crystal & symmetry & case & theory & result \\
\hline
intermetallic RuRhCo$_2$(110) slab & P4/mmm & 7.4-Å-thick slab & DFT (PBE) & density of states within about 0.2 eV of the Fermi level 1.691 states/eV per atom; spin polarisation near the Fermi level -24.50 %; largest spin moment on one atom 1.576 μB \\
TiTaSi2 & P-6m2 & (11-20) surface, 4.4 Å film & DFT (PBEsol) & density of states within about 0.2 eV of the Fermi level 0.911 states/eV per atom \\